Calculated properties

OsF2 + O⁺ + 2e⁻ channel in the electron ionization of gas-phase OsOF2
functional: r2SCAN-D4//ωB97X-D3(BJ)
remark: not checked against measurements
thermochemical threshold Eth(0 K): 19.57 eV

gas-phase dissociative electron attachment e⁻ + ScCl2(OMe) → ScCl(OMe) + Cl⁻
functional: r2SCAN-D4//ωB97X-D3(BJ)
remark: not checked against measurements
thermochemical threshold Eth(0 K): 1.72 eV

the gas-phase dissociative ionization e⁻ + TiOBr2 → TiBr2 + O⁺ + 2 e⁻
functional: B2GP-PLYP-D3(BJ)//ωB97X-D3(BJ)
remark: not checked against measurements
thermochemical threshold Eth(0 K): 20.49 eV

dissociative ionization of gaseous TiCl(OH)3 by electron impact to give TiCl(OH)2 + OH⁺ + 2 e⁻
functional: PBE0-D3(BJ)//ωB97X-D3(BJ)
remark: not checked against measurements
thermochemical threshold Eth(0 K): 17.28 eV

gas-phase dissociative ionization e⁻ + MoOCl(OMe) → MoO(OMe) + Cl⁺ + 2 e⁻
functional: B2GP-PLYP-D3(BJ)//ωB97X-D3(BJ)
remark: not checked against measurements
thermochemical threshold Eth(0 K): 17.24 eV

gas-phase dissociative ionization e⁻ + HiPr-amd → CH3CHNC(CH3)NHCH(CH3)2 + CH3⁺ + 2 e⁻, parent molecule: N,N'-diisopropylacetamidine
functional: r2SCAN-D4//ωB97X-D3(BJ)
thermochemical threshold Eth(0 K): 12.89 eV

loss of Cl⁻ from RuCl2(CO)4 on gas-phase electron attachment to leave neutral RuCl(CO)4
functional: ωB97M-V//ωB97X-D3(BJ)
remark: not checked against measurements
thermochemical threshold Eth(0 K): -0.39 eV

the gas-phase ion-pair formation e⁻ + nacnac → CH3NC(CH3)CHCCH3⁻ + NMe⁺ (rearranged) + e⁻, parent molecule: the neutral radical of the N,N'-dimethyl-2,4-pentanediiminato ligand
functional: ωB97M-V//ωB97X-D3(BJ)
remark: not checked against measurements
thermochemical threshold Eth(0 K): 10.43 eV

the gas-phase dissociative ionization e⁻ + SbF3 → SbF2⁺ + F + 2 e⁻
functional: r2SCAN-D4//ωB97X-D3(BJ)
remark: not checked against measurements
thermochemical threshold Eth(0 K): 13.68 eV

gas-phase dissociative electron attachment e⁻ + Se(NMe2)(OH) → Se(NMe2)⁻ + OH
functional: r2SCAN-D4//ωB97X-D3(BJ)
remark: not checked against measurements
thermochemical threshold Eth(0 K): 1.13 eV

dissociative attachment process e + WO3 → O + WO2⁻ in the gas phase
functional: PBE0-D3(BJ)//ωB97X-D3(BJ)
remark: not checked against measurements
thermochemical threshold Eth(0 K): 3.99 eV

the gas-phase dissociative electron attachment e⁻ + SiH3(OPh) → SiH2(OPh)⁻ + H
functional: r2SCAN-D4//ωB97X-D3(BJ)
remark: not checked against measurements
thermochemical threshold Eth(0 K): 2.15 eV

the gas-phase dissociative ionization e⁻ + SiMe4 → SiMe3⁺ + CH3 + 2 e⁻
functional: ωB97M-V//ωB97X-D3(BJ)
remark: not checked against measurements
thermochemical threshold Eth(0 K): 10.07 eV

the gas-phase dissociative ionization e⁻ + SiH3(OAc) → SiH2(OAc) + H⁺ + 2 e⁻
functional: B2GP-PLYP-D3(BJ)//ωB97X-D3(BJ)
remark: not checked against measurements
thermochemical threshold Eth(0 K): 17.47 eV

the gas-phase dissociative ionization e⁻ + ZnF(acac) → ZnF⁺ + acac + 2 e⁻, acac: acetylacetonato
functional: PBE0-D3(BJ)//ωB97X-D3(BJ)
remark: not checked against measurements
thermochemical threshold Eth(0 K): 13.48 eV

loss of O⁻ from NbOF3 on gas-phase electron attachment to leave neutral NbF3
functional: r2SCAN-D4//ωB97X-D3(BJ)
remark: not checked against measurements; a ground state's spin is unsure
thermochemical threshold Eth(0 K): 6.43 eV

the gas-phase ion-pair formation e⁻ + Al(OEt)2 → Al(OEt)⁺ + OEt⁻ + e⁻
functional: B2GP-PLYP-D3(BJ)//ωB97X-D3(BJ)
remark: not checked against measurements
thermochemical threshold Eth(0 K): 9.67 eV

the gas-phase dissociative ionization e⁻ + MoMeCl5 → MoMeCl4 + Cl⁺ + 2 e⁻
functional: PBE0-D3(BJ)//ωB97X-D3(BJ)
remark: not checked against measurements
thermochemical threshold Eth(0 K): 14.26 eV

electron-impact cracking of Mo(OAc)3 gas to Mo(OAc)2⁺ + OAc + 2e⁻
functional: r2SCAN-D4//ωB97X-D3(BJ)
remark: not checked against measurements
thermochemical threshold Eth(0 K): 11.10 eV

gas-phase dissociative ionization e⁻ + TaEtCl2 → TaCl2⁺ + C2H5 + 2 e⁻
functional: r2SCAN-D4//ωB97X-D3(BJ)
remark: not checked against measurements; a ground state's spin is unsure
thermochemical threshold Eth(0 K): 10.44 eV

loss of F⁻ from CF3CH2CH3 on gas-phase electron attachment to leave neutral CH3CH2CF2, parent molecule: 1,1,1-trifluoropropane
functional: PBE0-D3(BJ)//ωB97X-D3(BJ)
remark: not checked against measurements
thermochemical threshold Eth(0 K): 2.06 eV

the gas-phase dissociative electron attachment e⁻ + NbMe3 → NbMe2 + CH3⁻
functional: PBE0-D3(BJ)//ωB97X-D3(BJ)
remark: not checked against measurements
thermochemical threshold Eth(0 K): 2.79 eV

dissociative attachment process e + WSF2 → S + WF2⁻ in the gas phase
functional: ωB97M-V//ωB97X-D3(BJ)
remark: not checked against measurements; a ground state's spin is unsure
thermochemical threshold Eth(0 K): 4.15 eV

gas-phase dissociative ionization e⁻ + Zr(OtBu)3 → Zr(OtBu)2 + OtBu⁺ (rearranged) + 2 e⁻
functional: r2SCAN-D4//ωB97X-D3(BJ)
remark: not checked against measurements
thermochemical threshold Eth(0 K): 11.10 eV

gas-phase dissociative ionization e⁻ + TiCp(OH) → TiCp⁺ + OH + 2 e⁻
functional: r2SCAN-D4//ωB97X-D3(BJ)
remark: not checked against measurements
thermochemical threshold Eth(0 K): 10.99 eV

the gas-phase dissociative electron attachment e⁻ + AsH2(NHtBu) → AsH2⁻ + NHtBu
functional: r2SCAN-D4//ωB97X-D3(BJ)
remark: not checked against measurements
thermochemical threshold Eth(0 K): 1.12 eV

the gas-phase dissociative electron attachment e⁻ + CoF(NH2) → CoF + NH2⁻
functional: r2SCAN-D4//ωB97X-D3(BJ)
remark: not checked against measurements; an electronic state is unsure; a ground state's spin is unsure
thermochemical threshold Eth(0 K): 3.05 eV

gas-phase dissociative ionization e⁻ + TaCl4(OSiMe3) → TaCl4 + OSiMe3⁺ (rearranged) + 2 e⁻
functional: ωB97M-V//ωB97X-D3(BJ)
remark: not checked against measurements
thermochemical threshold Eth(0 K): 10.79 eV

loss of I⁻ from SnCl2I on gas-phase electron attachment to leave neutral SnCl2
functional: r2SCAN-D4//ωB97X-D3(BJ)
remark: not checked against measurements
thermochemical threshold Eth(0 K): -2.06 eV

electron-induced dipolar dissociation of gaseous C2F3Br into F⁻ and CF2CBr⁺, parent molecule: bromotrifluoroethylene
functional: CCSD(T)//ωB97X-D3(BJ)
remark: not checked against measurements; a ground state's spin is unsure
thermochemical threshold Eth(0 K): 10.88 eV

the gas-phase ion-pair formation e⁻ + RhCp(C2Me2)(CO) → RhCp(CO)⁻ + MeC≡CMe⁺ + e⁻, C2Me2: 2-butyne
functional: ωB97M-V//ωB97X-D3(BJ)
remark: not checked against measurements
thermochemical threshold Eth(0 K): 9.52 eV

ZrH2 + F⁺ + 2e⁻ channel in the electron ionization of gas-phase ZrH2F
functional: CCSD(T)//ωB97X-D3(BJ)
remark: not checked against measurements
thermochemical threshold Eth(0 K): 24.33 eV